Calculations on Bi4MgO9 [P2/c] with r2SCAN yield a rms displacement along one axis at 0 K (Bi) of 0.030 Å, a rms displacement along one axis at 0 K (Mg) of 0.062 Å and a rms displacement along one axis at 0 K (O) of 0.062 Å.
With r2SCAN, we obtain for Lu3AlO6 [R-3] a rms displacement along one axis at 0 K (Lu) of 0.028 Å, a rms displacement along one axis at 0 K (Al) of 0.043 Å and a rms displacement along one axis at 0 K (O) of 0.052 Å.
Calculations on La2Ni2In [P4/mbm] with r2SCAN yield a rms displacement along one axis at 0 K (La) of 0.039 Å, a rms displacement along one axis at 0 K (Ni) of 0.059 Å and a rms displacement along one axis at 0 K (In) of 0.044 Å.
With r2SCAN, we obtain for Ba2ZnSe2F2 [P-4m2] a rms displacement along one axis at 0 K (Ba) of 0.038 Å, a rms displacement along one axis at 0 K (Zn) of 0.048 Å, a rms displacement along one axis at 0 K (Se) of 0.045 Å and a rms displacement along one axis at 0 K (F) of 0.065 Å.
Calculations on ordered Cd0.25Zn0.75Se [P-4m2] with r²SCAN+rVV10 yield a rms displacement along one axis at 0 K (Cd) of 0.046 Å, a rms displacement along one axis at 0 K (Zn) of 0.049 Å and a rms displacement along one axis at 0 K (Se) of 0.043 Å.
With r2SCAN, we obtain for antifluorite dirhodium phosphide a rms displacement along one axis at 0 K (Rh) of 0.032 Å and a rms displacement along one axis at 0 K (P) of 0.043 Å.
With r2SCAN, we obtain for half-Heusler MgPtSb a rms displacement along one axis at 0 K (Mg) of 0.057 Å, a rms displacement along one axis at 0 K (Pt) of 0.033 Å and a rms displacement along one axis at 0 K (Sb) of 0.035 Å.
With r²SCAN+rVV10, we obtain for boron nitride [P-6m2] a rms displacement along one axis at 0 K (B) of 0.052 Å and a rms displacement along one axis at 0 K (N) of 0.052 Å.
With r2SCAN, we obtain for cadmium selenite [Pnma] a rms displacement along one axis at 0 K (Cd) of 0.040 Å, a rms displacement along one axis at 0 K (Se) of 0.038 Å and a rms displacement along one axis at 0 K (O) of 0.061 Å.
Calculations on Cs2LiLuCl6 [Fm-3m] with r²SCAN+rVV10 yield a rms displacement along one axis at 0 K (Cs) of 0.049 Å, a rms displacement along one axis at 0 K (Li) of 0.110 Å, a rms displacement along one axis at 0 K (Lu) of 0.036 Å and a rms displacement along one axis at 0 K (Cl) of 0.063 Å.
With r2SCAN, we obtain for MgSnTeO6 [P-31c] a rms displacement along one axis at 0 K (Mg) of 0.055 Å, a rms displacement along one axis at 0 K (Sn) of 0.032 Å, a rms displacement along one axis at 0 K (Te) of 0.028 Å and a rms displacement along one axis at 0 K (O) of 0.052 Å.
With r2SCAN, we obtain for Ti3P-type Nb3Si [P42/n] a rms displacement along one axis at 0 K (Nb) of 0.034 Å and a rms displacement along one axis at 0 K (Si) of 0.045 Å.
Calculations on CaPd(BO3)2 [R-3] with r2SCAN yield a rms displacement along one axis at 0 K (Ca) of 0.047 Å, a rms displacement along one axis at 0 K (Pd) of 0.029 Å, a rms displacement along one axis at 0 K (B) of 0.051 Å and a rms displacement along one axis at 0 K (O) of 0.055 Å.
With r2SCAN, we obtain for LaMn4Al8 [I4/mmm] a rms displacement along one axis at 0 K (La) of 0.033 Å, a rms displacement along one axis at 0 K (Mn) of 0.041 Å and a rms displacement along one axis at 0 K (Al) of 0.052 Å.
With r2SCAN, we obtain for Sr3AgSbO6 [R-3c] a rms displacement along one axis at 0 K (Ag) of 0.048 Å, a rms displacement along one axis at 0 K (Sr) of 0.040 Å, a rms displacement along one axis at 0 K (Sb) of 0.030 Å and a rms displacement along one axis at 0 K (O) of 0.059 Å.
With r2SCAN, we obtain for BaCaGa4O8 [P-31m] a rms displacement along one axis at 0 K (Ba) of 0.041 Å, a rms displacement along one axis at 0 K (Ca) of 0.046 Å, a rms displacement along one axis at 0 K (Ga) of 0.037 Å and a rms displacement along one axis at 0 K (O) of 0.064 Å.
Calculations on BaMnO2Se [Cmcm] with r2SCAN yield a rms displacement along one axis at 0 K (Ba) of 0.040 Å, a rms displacement along one axis at 0 K (Mn) of 0.040 Å, a rms displacement along one axis at 0 K (O) of 0.060 Å and a rms displacement along one axis at 0 K (Se) of 0.046 Å.
With r2SCAN, we obtain for LaCu7O12 [Im-3] a rms displacement along one axis at 0 K (La) of 0.030 Å, a rms displacement along one axis at 0 K (Cu) of 0.035 Å and a rms displacement along one axis at 0 K (O) of 0.053 Å.
With r2SCAN, we obtain for SrCu(SO4)2 [P-1] a rms displacement along one axis at 0 K (Sr) of 0.047 Å, a rms displacement along one axis at 0 K (Cu) of 0.044 Å, a rms displacement along one axis at 0 K (S) of 0.042 Å and a rms displacement along one axis at 0 K (O) of 0.062 Å.
Calculations on calcium zirconium oxide [R3c] with r2SCAN yield a rms displacement along one axis at 0 K (Ca) of 0.047 Å, a rms displacement along one axis at 0 K (Zr) of 0.032 Å and a rms displacement along one axis at 0 K (O) of 0.057 Å.
With r2SCAN, we obtain for ZrMnP [Pnma] a rms displacement along one axis at 0 K (Zr) of 0.033 Å, a rms displacement along one axis at 0 K (Mn) of 0.039 Å and a rms displacement along one axis at 0 K (P) of 0.043 Å.
With r²SCAN+U, we obtain for Sr4MnTiO8 [Cmmm] a rms displacement along one axis at 0 K (Sr) of 0.038 Å, a rms displacement along one axis at 0 K (Mn) of 0.034 Å, a rms displacement along one axis at 0 K (Ti) of 0.037 Å and a rms displacement along one axis at 0 K (O) of 0.057 Å.
With r2SCAN, we obtain for alpha-Bi(SeO3)Cl a rms displacement along one axis at 0 K (Bi) of 0.036 Å, a rms displacement along one axis at 0 K (Se) of 0.043 Å, a rms displacement along one axis at 0 K (Cl) of 0.062 Å and a rms displacement along one axis at 0 K (O) of 0.066 Å.
With r2SCAN, we obtain for NaCaIrH6 [F-43m] a rms displacement along one axis at 0 K (Na) of 0.067 Å, a rms displacement along one axis at 0 K (Ca) of 0.051 Å, a rms displacement along one axis at 0 K (Ir) of 0.032 Å and a rms displacement along one axis at 0 K (H) of 0.140 Å.
With r²SCAN+rVV10, we obtain for Co(CH4N2S)2(SCN)2 [P-1] a rms displacement along one axis at 0 K (Co) of 0.053 Å, a rms displacement along one axis at 0 K (C) of 0.064 Å, a rms displacement along one axis at 0 K (N) of 0.075 Å, a rms displacement along one axis at 0 K (H) of 0.148 Å and a rms displacement along one axis at 0 K (S) of 0.064 Å.
With r²SCAN+rVV10, we obtain for 2H-indium(III) arsenide a rms displacement along one axis at 0 K (In) of 0.042 Å and a rms displacement along one axis at 0 K (As) of 0.043 Å.
Calculations on GaGeO3 [P-31m] with r2SCAN yield a rms displacement along one axis at 0 K (Ga) of 0.036 Å, a rms displacement along one axis at 0 K (Ge) of 0.034 Å and a rms displacement along one axis at 0 K (O) of 0.052 Å.
Calculations on gadolinium pyrosilicate [P41212] with r2SCAN yield a rms displacement along one axis at 0 K (Gd) of 0.031 Å, a rms displacement along one axis at 0 K (Si) of 0.040 Å and a rms displacement along one axis at 0 K (O) of 0.056 Å.
Calculations on SrAg2RhF8 [P2/m] with r2SCAN yield a rms displacement along one axis at 0 K (Ag) of 0.045 Å, a rms displacement along one axis at 0 K (Sr) of 0.045 Å, a rms displacement along one axis at 0 K (Rh) of 0.036 Å and a rms displacement along one axis at 0 K (F) of 0.066 Å.
With r²SCAN+rVV10, we obtain for Ba4P2S [Fd-3m] a rms displacement along one axis at 0 K (Ba) of 0.044 Å, a rms displacement along one axis at 0 K (P) of 0.061 Å and a rms displacement along one axis at 0 K (S) of 0.064 Å.
With r2SCAN, we obtain for Heusler-type trimanganese silicide a rms displacement along one axis at 0 K (Mn) of 0.038 Å and a rms displacement along one axis at 0 K (Si) of 0.050 Å.
With r2SCAN, we obtain for MgPtTeO6 [P42nm] a rms displacement along one axis at 0 K (Mg) of 0.047 Å, a rms displacement along one axis at 0 K (Pt) of 0.024 Å, a rms displacement along one axis at 0 K (Te) of 0.026 Å and a rms displacement along one axis at 0 K (O) of 0.053 Å.